Task: estimate the r²SCAN result for a regular Si-Si bond with added H and OH near the interface of Si4O5N2 on Si(001) (z = 1.0 Å into Si, with z = 0 at interface 1) (remark: one site in one model; this method missed its lab check).
Answer: Si-H bond length (charge state 0) 1.499 Å, harmonic Si-H stretch wavenumber (charge state 0) 2125 cm-1, anharmonic Si-H stretch wavenumber (charge state 0) 2051 cm-1, harmonic Si-D stretch wavenumber (charge state 0) 1529 cm-1 and anharmonic Si-D stretch wavenumber (charge state 0) 1490 cm-1

Task: estimate the PBE0-D3(BJ)/SMD//B3LYP-D4 result for the breaking of the Si-O bond in a cluster model of SiO<sub>2</sub>, SiF<sub>3</sub>-OSiH<sub>3</sub>, on reaction with F⁻ in the aqueous phase (explicit solvation by 2 further H2O, 1 mol dm⁻³ etchant, by an associative mechanism) (remark: this method missed its lab check; the change with temperature is unreliable).
Answer: log10 of the Eyring rate per bond in s⁻¹ (80 °C, 1 mol/L of etchant) 5.5

Task: estimate the r²SCAN result for an O atom (neighbours Zn at 1.94 Å (which has 4 O), Zn at 1.96 Å (3 O), Zn at 1.99 Å (4 O), Zn at 1.99 Å (4 O); 2.91 Å from the defect) at an O vacancy holding one H (charge 0; as H on metal; the missing O was bonded to 4 Zn; nearest metals Zn at 2.0 Å, Zn at 2.0 Å, Zn at 2.1 Å, Zn at 2.3 Å and Zn at 3.5 Å) in amorphous Ga-Zn oxide (Ga:Zn = 1:5) (remark: not checked against measurements; a learned potential made the glass; it may ionize in a larger cell; this form is never the stable one in HSE06).
Answer: isotropic ¹⁷O hyperfine coupling -54.6 MHz, principal ¹⁷O hyperfine value (smallest in size) -48.5 MHz, principal ¹⁷O hyperfine value (middle in size) -48.9 MHz and principal ¹⁷O hyperfine value (largest in size) -66.3 MHz

Q: What does r²SCAN+rVV10 give for the band of the torsion of OH bonded to Ga (mixed with the bend of OH bonded to In and Zr; 2 modes per cell) at the reacting site after the step O-ZrCl3* + H2O → O-ZrCl2(OH)* + HCl (earlier: ZrCl4 binds at O-H and loses Cl as HCl) on a-InGaZnO<sub>4</sub> surface at a coverage of 6.9 OH/nm² (simulation cell of 1.2 nm²) (remark: such values missed their lab check in r2SCAN+rVV10; one small patch, and a learned potential made the glass; other bonds also changed, which the equation doesn't show; the product may have lower forms)?
A: The harmonic wavenumber of the band's lowest mode is 490 cm-1 and the harmonic wavenumber of the band's highest mode is 496 cm-1.

Q: What does transition-state theory on HSE06-D3(BJ)//r²SCAN+rVV10 give for the etch step (*O)2(*SiCl)SiCl + Cl(g) → (*O)2SiCl2 + *SiCl• (Cl• breaking the Si-Si dimer bond; O inserted in two of its back bonds) on Si(100) 2×1 with both atoms of every dimer bearing one Cl (cell area 1.18 nm²) (remark: this method missed its lab check on barriers; a lower path may exist; its electronic state is in doubt; semilocal DFT tends to lower or remove radicals' barriers; without the halogen atom's spin-orbit coupling)?
A: The log10 of the rate of crossing the barrier in s⁻¹ (from the gas at 1 Torr, per free site, 25 °C) is -1.1, the log10 of the rate of crossing the barrier in s⁻¹ (from the gas at 1 Torr, per free site, 250 °C) is 1.2 and the log10 of the rate of crossing the barrier in s⁻¹ (from the gas at 1 Torr, per free site, 600 °C) is 2.5.

Q: What does HISS give for a Hf–C defect pair (HfSi–CSi) in β-silicon nitride (N↑ − N↓ equivalent to 1 μB at q = +1 and 0 μB at q = 0, higher-lying local minimum at q = 0) (remark: such values missed their lab check)?
A: The relaxation energy (charge +1, from the geometry of charge 0) is 1.04 eV, the Huang Rhys factor (charge +1, from the geometry of charge 0) is 22, the effective phonon energy (charge +1, along the +1/0 configuration coordinate) is 41 meV, the relaxation energy (charge 0, from the geometry of charge +1) is 1.09 eV, the Huang Rhys factor (charge 0, from the geometry of charge +1) is 22 and the effective phonon energy (charge 0, along the +1/0 configuration coordinate) is 44 meV.

Q: What does PBEsol on r²SCAN geometries give for vacancy-mediated Hf diffusion in tantalum disilicide (No. 180) (occupying the Ta lattice site, associated with a missing Ta atom) (remark: not checked against measurements; an upper bound; activation energies built on it missed their lab check)?
A: The migration barrier (along [001]) is 5.69 eV, the upper bound on the migration barrier (in all three dimensions) is 5.70 eV and the top of the highest hop in which the guest moves (above the lowest guest-vacancy pair) is 4.90 eV.

Q: What does rev-vdW-DF2//r²SCAN+rVV10 give for the reaction H(g) + NH2* → NH* + H2(g) (abstraction by a radical) at a surface C atom at a step's edge on otherwise H-passivated 4H-SiC(0001) surface with bilayer-high steps (H on an adjacent C, 2.62 nm² surface cell) (remark: not checked against measurements)?
A: The adsorption energy before reaction (negative if bound) is -0.18 eV, the reaction energy (from the separated reactants to the adsorbed products, before desorption) is -0.81 eV and the desorption energy of the gaseous product is 0.07 eV.

Task: estimate the HISS result for V_N near the interfaces of Si<sub>3</sub>N<sub>4</sub> on polar-terminated GaN (5.1 Å into amorphous Si<sub>3</sub>N<sub>4</sub> from interface 1 (Ga face, (0001), of GaN)) (remark: one site in one model; shallow levels aren't counted; includes a wider rearrangement of the stack; its rebonding leaves an atom further out short of a bond).
Answer: stable charge with the Fermi level at the VBM of GaN 3 e

Q: What does ωB97M-V//ωB97X-D3(BJ) give for the gas-phase formation of Ti(CH3)I3 and In(CH3)2I from TiI4 and In(CH3)3 via ligand exchange (remark: not checked against measurements; part of the path wasn't followed, so the barrier may be higher)?
A: The transition-state enthalpy at 298 K (relative to the separated reactants, singlet path) is 7.1 kJ/mol.

Task: estimate the r²SCAN+rVV10 result for the band of the rock of CH3 bonded to Al and Mo (the lower in wavenumber of 2 such; one mode per cell) at the reacting site after the step AlHMe2 → AlMe2* + H* on bare Mo(110) (1.1 nm² cell) (remark: not checked against measurements; the product may have lower forms).
Answer: infrared intensity (per cell, field normal to the surface) 0.5 km/mol

Q: What does r²SCAN+rVV10 give for wurtzite ZnO with Cd on 8.33% of the cation sites ((0001) film at +1% biaxial strain, one quasi-random Zn44Cd4O48 cell)?
A: The effective coordination number of Zn is 4.0, the mean bond length of Zn is 1.976 Å, the effective coordination number of Cd is 4.0, the mean bond length of Cd is 2.173 Å, the effective coordination number of O is 3.9 and the mean bond length of O is 1.985 Å.

Q: What does rev-vdW-DF2 give for AlCl/Ni<sub>2</sub>Al<sub>3</sub>(10-11) (Al-terminated) (remark: this method missed its lab check on binding energies)?
A: The harmonic free energy of adsorption at 10 Pa (200 °C) is -1.04 eV, the harmonic free energy of adsorption at 10 Pa (300 °C) is -0.81 eV and the harmonic free energy of adsorption at 10 Pa (400 °C) is -0.57 eV.

Task: estimate the transition-state theory on r²SCAN+rVV10 result for the reaction NH3 → NH2* + H* (dissociative adsorption) on clean TiN(100) (surface supercell of 1.16 nm²) (remark: this method missed its lab check on barriers; its electronic state is in doubt).
Answer: log10 of the rate of crossing the barrier in s⁻¹ (from the gas at 1 Torr, per free site, 200 °C) 1.9, log10 of the rate of crossing the barrier in s⁻¹ (from the gas at 1 Torr, per free site, 300 °C) 2.0, log10 of the rate of crossing the barrier in s⁻¹ (from the gas at 1 Torr, per free site, 400 °C) 2.0, log10 of the rate constant of crossing the barrier in s⁻¹ (from the adsorbed state, 100 °C) 0.1, log10 of the rate constant of crossing the barrier in s⁻¹ (from the adsorbed state, 200 °C) 2.5 and log10 of the rate constant of crossing the barrier in s⁻¹ (from the adsorbed state, 300 °C) 4.2

Q: What does binary-encounter-Bethe (BEB) theory on G0W0 levels//ωB97X-D3(BJ) give for gaseous SiMe(OH)2 (name: dihydroxo(methyl)silicon) (remark: not checked against measurements)?
A: The electron energy at the peak of the ionization cross section is 78 eV.

Q: What does TASK on r²SCAN geometries give for Zn<sub>2</sub>SnO<sub>4</sub> (P<sub>4122</sub>) with 12.5% of the Zn sites occupied by Sb (3.1×10²¹ cm⁻³) (periodically repeated neutral dopants, site with 4 O neighbors and point symmetry 2, r2SCAN lattice constants of the pristine host, no SOC) (remark: not checked against measurements; one dopant per cell can't show mixed charge states)?
A: The number of free electrons per dopant is 1.